DFT results

According to r2SCAN molecular dynamics, the recoil ejection of N from the surface of initially bare cubic TaN(100), then modified (added O: 5.2 per nm²) (momentum imparted along the outward normal to N lying 0.81 Å below the uppermost atom and held to the surface by 3 N-Ta bonds, 0.77 nm² surface cell at 0 K) (remark: not checked against measurements; r2SCAN probably overstates the slab's magnetism; a weaker kick sends it skimming sideways, and might free it in the end; from the kinematics of one elastic head-on hit from behind, so not a sputtering threshold) has a minimum He ion energy needed to transfer the threshold recoil energy of 14.3 eV, a minimum Ne ion energy needed to transfer the threshold recoil energy of 10.2 eV, a minimum Ar ion energy needed to transfer the threshold recoil energy of 12.9 eV, a minimum Kr ion energy needed to transfer the threshold recoil energy of 20.1 eV, a minimum Xe ion energy needed to transfer the threshold recoil energy of 28.4 eV and a threshold electron energy for knock-on ejection of 59.6 keV.
At the r2SCAN meta-GGA level, an O atom (bonded to 2 In and 2 Zn; 3.21 Å from the defect) at an O vacancy holding one H (charge -1; as H on metal; the missing O was bonded to 2 In and 1 Zn; nearest metals In at 1.5 Å, In at 1.8 Å, Zn at 2.1 Å, Ga at 3.3 Å and Zn at 3.5 Å) in low-density amorphous InGaZnO₄ (5.24 g/cm³) (remark: not checked against measurements; a learned potential made the glass; it may ionize in a larger cell; metals trap two of the electrons, and in HSE06 such forms are almost never as stable as charge +1; without the cell's charged background, about 0.2 eV higher per unit of positive charge; with the core hole its sign may differ) shows an initial-state O 1s core-level binding energy shift relative to the O average in the defect-free film of -0.22 eV and an initial-state chemical shift of the O 1s XPS binding energy from the same atom's defect-free value of -0.12 eV.